Computed values

Formula, System, Method, Remark, Result
clean C54-TiSi2(001), "surface Ti atom (bonded to H and 8 Si, and to Si of the adsorbate; 0.1 Å below the adsorbate-free surface's top heavy atom; one of 2 alike) beside reacted Si2H6 (split into 2 × SiH3 (on Si and Ti)), areal coverage of 0.64 per square nanometer", PBEsol ΔSCF on r2SCAN+rVV10 geometries, "its lab check passed, but had no case like this; the thin slab distorts; the surface is metastable, as it has a lower form; its calibration, in a metal, may not carry over; other products may be lower", binding energy Eb of the titanium 2p3/2 level with respect to the Fermi energy after calibration to one experimental line 453.63 eV
bare TiN(100), "surface Ti atom (bonded to 5 N, and to O of the adsorbate; level with the adsorbate-free surface's top heavy atom; one of 3 alike) beside reacted MeSO3H (split into CH3O2S (on Ti) and OH (on Ti)), coverage 0.86 per nm²", RPBE ΔSCF on r2SCAN+rVV10 geometries, "its lab check passed, but had no case like this; its calibration, in a metal, may not carry over; other products may be lower", binding energy Eb of the titanium 2p3/2 level with respect to the Fermi energy after calibration to one experimental line 455.12 eV
TiN(111)–orthorhombic Hf0.5Zr0.5O2–TiN(111) sandwich structure with its oxygen content raised by 5.6 atoms/nm², Ti atom (bonded to 2 O at 1.92 to 2.60 Å and 3 N at 2.03 to 2.04 Å; in the electrode's outer plane that the polarization points away from) in a stack, r2SCAN ΔSCF, atoms' shifts narrowly missed their lab check; one small model of the interface; the oxide has a head-to-head domain wall, "binding energy of the titanium 2p3/2 core level from the Fermi energy, calibrated using one experimental line 454.83 eV; Ti 2p binding energy shift relative to the average peak position in the electrode interior -0.32 eV"
m-phase ZrO2(010) film between TiN(001) contacts with 5.5 added oxygen atoms per square nanometer, Ti atom (bonded to 1 O at 1.98 Å and 5 N at 2.04 to 2.20 Å; 3.1 Å from the defect's centre; in the electrode's outer plane) at C on O's site (0.8 Å outside the electrode's outer plane) in a stack, PBEsol ΔSCF on r2SCAN geometries, atoms' shifts narrowly missed their lab check; one small model of the interface; includes a wider rearrangement of the stack; atoms move off their sites, "binding energy of the titanium 2p3/2 core level from the Fermi energy, calibrated using one experimental line 456.09 eV; Ti 2p binding energy shift with respect to the average peak position within the electrode without the defect 0.60 eV; initial-state term of the Ti 2p XPS chemical shift, measured from the mean peak position within the electrode of the model without the defect 0.49 eV; screening contribution to the Ti 2p binding-energy shift, referenced to the average inside the electrode of the defect-free stack 0.11 eV"
"hydroxylated anatase TiO2(001), with 4.7 terminal OH per nm²", "surface Ti atom (bonded to 4 O, and to O of the adsorbate; 1.5 Å below the adsorbate-free surface's top heavy atom) beside the adsorbed product of the step OH* + CF3COOH → O2CCF3* + H2O, coverage 0.78 per nm²", HSE06 ΔSCF on r2SCAN+rVV10 geometries, "its lab check passed, but had no case like this; the real surface's full reconstruction is left out; its calibration, in a metal, may not carry over; the product may have lower forms; less sure for a transition metal in a compound", Ti 2p3/2 XPS peak position on a binding-energy scale zeroed at the adsorbate-free surface's vacuum level and calibrated with one measured line 463.73 eV
pristine RuAl (110) facet, "Ti atom (bonded to 4 O, and to Ru of the surface) of intact adsorbed Ti(OMe)4, areal coverage of 1.00 per square nanometer", r2SCAN ΔSCF on r2SCAN+rVV10 geometries, "its lab check passed, but had no case like this; its calibration, in a metal, may not carry over; less sure for a transition metal in a compound", binding energy Eb of the titanium 2p3/2 level with respect to the Fermi energy after calibration to one experimental line 455.19 eV
m-phase HfO2(010) film between TiN(001) contacts with 7.5 added oxygen atoms per square nanometer, Ti atom (bonded to 1 O at 1.95 Å and 5 N at 2.01 to 2.33 Å; 2.4 Å from the defect's centre; in the electrode's outer plane) at an O vacancy (2.1 Å into the monoclinic HfO2(010) from the electrode's outer plane) in a stack, LAK ΔSCF on r2SCAN geometries, atoms' shifts narrowly missed their lab check; one small model of the interface; includes a wider rearrangement of the stack, "binding energy of the titanium 2p3/2 core level from the Fermi energy, calibrated using one experimental line 456.03 eV; Ti 2p binding energy shift with respect to the average peak position within the electrode without the defect 1.01 eV"
NH2/NH-terminated β-Si3N4(0001) with 6.0 NH2 nm⁻² and 6.0 NH nm⁻², "Ti atom (bonded to 4 I, and to N of the surface) of intact adsorbed TiI4, areal coverage of 0.67 per square nanometer", HSE06 ΔSCF on r2SCAN+rVV10 geometries, "its lab check passed, but had no case like this; its calibration, in a metal, may not carry over; a bond of the surface opens; less sure, as electrons probably drifted into a level that the hole pulls down; less sure for a transition metal in a compound", Ti 2p3/2 XPS peak position on a binding-energy scale zeroed at the adsorbate-free surface's vacuum level and calibrated with one measured line 460.13 eV
a-HfO2 on a-SiO2, added Ti atom (bonded to 6 O at 2.14 to 2.67 Å and 1 Si at 2.61 Å; at the interface) at Ti on Hf's site (charge -4; spin moment 2 μB; at the interface) in a stack, PBEsol ΔSCF on HSE06 geometries, atoms' shifts narrowly missed their lab check; one small model of the interface; the mean of any spin-split line; includes a wider rearrangement of the stack; atoms move off their sites, "Ti 2p3/2 binding energy relative to the valence band maximum of amorphous HfO2, calibrated to one measured peak 452.51 eV"
am-Al2O3 with a surface OH concentration of 7.2 per nm², "Ti atom (bonded to 4 F, and to 3 O of the surface) of intact adsorbed TiF4, areal coverage of 0.90 per square nanometer", r2SCAN ΔSCF on r2SCAN+rVV10 geometries, "its lab check passed, but had no case like this; one small patch, and a learned potential made the glass; the surface is metastable, as it has a lower form; partly dissociated, with a bond stretched by over 18%; its calibration, in a metal, may not carry over; a bond of the surface opens; less sure, as electrons probably drifted into a level that the hole pulls down; less sure for a transition metal in a compound", Ti 2p3/2 XPS peak position on a binding-energy scale zeroed at the adsorbate-free surface's vacuum level and calibrated with one measured line 464.10 eV
TiN(001)/a-Al2O3/TiN(001) MIM structure with 5.2 added oxygen atoms per nm², Ti atom (bonded to 6 O at 1.89 to 2.21 Å and 1 N at 2.16 Å; bonded to the added O; 2.0 Å into the amorphous Al2O3 from the electrode's outer plane) at interstitial O (2.1 Å into the amorphous Al2O3 from the electrode's outer plane) in a stack, LAK ΔSCF on r2SCAN geometries, "atoms' shifts narrowly missed their lab check; one small model of the interface; the stack has a lower, rebuilt form; includes a wider rearrangement of the stack; atoms move off their sites; a final state screened by an electron from the metal, up to 1 eV under the poorly screened one", "binding energy of the titanium 2p3/2 core level from the Fermi energy, calibrated using one experimental line 456.57 eV; Ti 2p binding energy shift with respect to the average peak position within the electrode without the defect 1.65 eV"
bare Ru(0001) slab, "Ti atom (bonded to 4 Cl, and to Ru of the surface) of intact adsorbed TiCl4, areal coverage of 0.99 per square nanometer", PBEsol ΔSCF on r2SCAN+rVV10 geometries, "its lab check passed, but had no case like this; its calibration, in a metal, may not carry over; less sure for a transition metal in a compound", binding energy Eb of the titanium 2p3/2 level with respect to the Fermi energy after calibration to one experimental line 454.51 eV